Simulation summary

Compound; Space group; System; Method; Remark; Result
tetragonal Ag6GeSO8; I4_1/amd; tungsten dopant on a silver site (5-fold site), substituted fraction x = 1/12; HSE06 hybrid DFT; -; "total magnetic moment per cell 1 μ_B; largest single-site spin moment (m_max) 0.576 μ_B"
CaAl2O4; P21/m; Ni substituting for Ca, 1 in 4; HSE06 hybrid DFT; doubtful: the result may have an error that comes from the set-up or the analysis; average distance from the dopant site to its 7 nearest neighbors 2.397 Å